Computed values

- MoSeTe (space group Pnnm, orthorhombic), two-dimensional (2D) nanosheet, 3 layers thick: LDA electron affinity 4.21 eV
- TiSiO4 (space group P-421m, tetragonal), (001) surface, 11.4 Å thick: revTPSS electron affinity 3.27 eV
- Tl5Br4I (space group C2/m, monoclinic), (100) surface, 20.3 Å thick: r²SCAN electron affinity 2.90 eV
- AlB2N3, O dopant on a N site in a sheet, 16.7% O doping: HSE06 (remark: doubtful) electron affinity 2.55 eV
- Bi3PS3 (space group P21/m), (010) surface, 4.1 Å film: N12-SX electron affinity 3.76 eV
- Pb3CdS2Se2 (space group R-3m, rhombohedral), (10-10) surface, 3.6 Å thick: LDA electron affinity 4.64 eV
- Cu2ZrTe3 (space group C2/m), (001) surface, 21.4 Å film: r²SCAN electron affinity 4.24 eV
- Sr5N2Se2 (space group C2/m, monoclinic), (110) surface, 9.2 Å thick: r2SCAN+D4 electron affinity 2.56 eV
- Li2SiO3 (space group Cmc21, orthorhombic), (110) surface, 4.7 Å thick: r2SCAN+D3(BJ) electron affinity 1.38 eV
- CaHOF (space group Pmn21, orthorhombic), (010) surface, 11.1 Å thick: rVV10 electron affinity 2.12 eV
- Cu2GeS3 (space group Imm2), (010) surface, 22.1 Å film: HSE06 electron affinity 4.61 eV
- CsCeS2 (space group R-3m, rhombohedral), (11-20) surface, 4.2 Å thick: rMS-RPBEl electron affinity 1.95 eV
- Sr3CaS4 (space group P4/mmm, tetragonal), (110) surface, 8.8 Å thick: AM05 electron affinity 1.52 eV
- LiPoO2Br (space group P21/m), (001) surface, 7.2 Å film: HISS electron affinity 3.76 eV
- Cd4HgS3Se2 (space group R3m, rhombohedral), (010) surface, 6.3 Å thick: GGA-PBEsol electron affinity 4.27 eV
- Hg3ZnS4, (010) thin film, thickness: approx. 8 Å, indexing: ordered cell, substitution: Te for outermost S: LDA electron affinity 4.17 eV
- RhAsP (space group P21), (100) surface, 16.2 Å film: HSE12 electron affinity 5.19 eV
- BaAlSnH, (11-20) thin film, ca. 11 Å thick, in the ordered crystal's own setting: mTASK electron affinity 2.56 eV
- RbTlO (space group C2/m, monoclinic), (110) surface, 10.6 Å thick: GGA-PBEsol electron affinity 1.53 eV
- Rb3Mn2Br7 (space group I4/mmm, tetragonal), (100) surface, 7.9 Å thick: HSE06 (remark: not the ground state) electron affinity 2.38 eV
- AgAlSe2 (space group R-3m, rhombohedral), (11-20) surface, 3.7 Å thick: TM electron affinity 3.63 eV
- CuGa2AsSe2 (space group Cmc21, orthorhombic), (010) surface, 10.3 Å thick: r²SCAN electron affinity 3.91 eV
- LaPdP (space group P63/mmc, hexagonal), (11-20) surface, 4.2 Å thick: HSE06 electron affinity 2.71 eV
- InGaAs2 (space group P-4m2, tetragonal), (100) surface, 6.2 Å thick: HSE06 electron affinity 4.45 eV